First-principles data

Formula & Theory & Remark & Binding energy of the free neutral atom to the sheet (positive if bound) [eV] \\
\hline
an adatom of Ni on free-standing monolayer WSe2 (2H) under 4% biaxial tension & rev-vdW-DF2 & the same atoms are lower as another defect; not checked against measurements & 2.99 \\